DFT results

YBi₂O₄Br (space group P4/mmm)
functional: r²SCAN
electron mass (in the ab plane): 0.22 m_e
electron mass (along c): 0.48 m_e

Sr₃Ag₄Al₂ (space group C2/m)
functional: r²SCAN
remark: metallic, and in good metals electrons carry most of the heat
bulk over shear modulus: 2.50
longitudinal sound speed: 3.45 km/s
transverse sound speed: 1.76 km/s
mean sound speed: 1.97 km/s
Debye temperature: 198 K
minimum lattice thermal conductivity: 0.44 W/(m K)

Pd₆CuAs (space group I4/mmm)
functional: r²SCAN
absorption of a small sphere in water (400 to 700 nm): 18 μm²/μm³
absorption of a small sphere in water (700 to 1350 nm): 4.9 μm²/μm³

CH4CsN3 (space group Pnma)
functional: r2SCAN+rVV10
field gradient Vzz (Cs): -1.40 ×10²¹ V/m²
field gradient's asymmetry (Cs): 0.35
quadrupole coupling size (Cs): 0.116 MHz
highest NQR line (Cs): 0.025 MHz
field gradient Vzz (C): 2.90 ×10²¹ V/m²
field gradient's asymmetry (C): 0.55

Sr₂Cu₄InSn₃ (space group P4̄m2)
functional: r²SCAN
wavelength (dip in reflectance): 420 nm
reflectance (dip in reflectance): 38 %

RhPdGa₂ (space group P4/mmm)
functional: r²SCAN
electrons per atom (filled shells, Ga 4p): 2.1
band centre from the Fermi level (filled shells, Ga 4p): -4.78 eV

Y4Pd3Ag (space group Pmm2)
functional: r²SCAN
interband ε2 (0.5 eV): 42
interband ε2 (0.75 eV): 44
interband ε2 (1 eV): 31
interband ε2 (1.25 eV): 23
interband ε2 (1.5 eV): 17
interband ε2 (2 eV): 14

Ba₃O(CO₄) (space group I4/mcm)
functional: r²SCAN
field gradient Vzz (C): -0.012 ×10²¹ V/m²
field gradient's asymmetry (C): 0.00

KMnSn3O8 (space group Cm)
functional: HSE
calculated least direct gap: 1.55 eV
calculated band gap with spin-orbit coupling: 1.53 eV

RbSrI2Br (space group P4/mmm)
functional: r2SCAN shifted to the HSE06 gap + SOC
refractive index at 589 nm (across c): 1.78
refractive index at 589 nm (along c): 1.76

Ba7RhAu4 (space group Cm)
functional: r²SCAN
remark: metallic, and in good metals electrons carry most of the heat
bulk over shear modulus: 2.48
longitudinal sound speed: 2.36 km/s
transverse sound speed: 1.21 km/s
mean sound speed: 1.35 km/s
Debye temperature: 119 K
minimum lattice thermal conductivity: 0.23 W/(m K)

La₂ScAlS₆ (space group P2₁/c)
functional: r²SCAN
quadrupole coupling size (Sc): 9.36 MHz
highest NQR line (Sc): 1.99 MHz
field gradient Vzz (Al): 1.17 ×10²¹ V/m²
field gradient's asymmetry (Al): 0.29
quadrupole coupling size (Al): 4.15 MHz
highest NQR line (Al): 1.22 MHz

Ca₂Sn₃Bi₃ (space group P6̄2m)
functional: r2SCAN+rVV10
shear modulus: 22.1 GPa
Young's modulus: 56.1 GPa
Poisson ratio: 0.27
density: 7.38 g/cm³
hydrostatic bulk modulus: 40.2 GPa
universal anisotropy index: 0.22

Sc₆Ge₂PS₃ (space group C2/m)
functional: r²SCAN
plasma frequency: 3.30 eV
rms Fermi velocity: 6.14 ×10⁵ m/s
resistivity times mean free path: 29.0 ×10⁻¹⁶ Ω m²
lowest plasma frequency: 3.05 eV
highest plasma frequency: 3.42 eV
resistivity times mean free path along best axis: 26.2 ×10⁻¹⁶ Ω m²

BiTeCl (space group P3m1)
functional: r2SCAN+rVV10 shifted to the HSE06 gap
calculated onset above band gap: 0.28 eV
onset of direct absorption at 10 per μm: 2.56 eV
direct absorption at 589 nm: 0.84 per μm
efficiency of an ideal solar cell 0.5 μm thick by direct absorption: 18.6 %

YFeNi (space group Imma)
functional: r²SCAN
field gradient Vzz (Y): 2.69 ×10²¹ V/m²
field gradient's asymmetry (Y): 0.95
field gradient Vzz (Fe): -4.11 ×10²¹ V/m²
field gradient's asymmetry (Fe): 0.11
field gradient Vzz (Ni): -1.36 ×10²¹ V/m²
field gradient's asymmetry (Ni): 0.92